Computed values

TmCo6Ge6 [P6/mmm] / r2SCAN / Tm 5d PDOS at E_F (states/eV/Tm atom): 0.16 / Co 3d PDOS at E_F (states/eV/Co atom): 0.36 / Ge 4s PDOS at E_F (states/eV/Ge atom): 0.009 / Ge 4p PDOS at E_F (states/eV/Ge atom): 0.095
Sc2InTe4 [#63] / r²SCAN+rVV10 / absorption cross section per unit volume of a small sphere in water from 400 to 700 nm: 11 μm²/μm³ / absorption cross section per unit volume of a small sphere in water from 700 to 1350 nm: 3.1 μm²/μm³